Simulation summary

Q: What does GGA-PBEsol give for a neutral Sc vacancy in ScNbCo4 (F-43m) (24-atom cell)?
A: The N(E) within ~0.4 eV of E_F is 1.308 states/eV per atom.

Task: estimate the DFT-LDA result for a neutral Te vacancy (next to 4 Ag and 2 Bi) in Ag3BiTe4 (C2/m) (24-atom cell).
Answer: N(E) within ~0.4 eV of E_F 0.378 states/eV per atom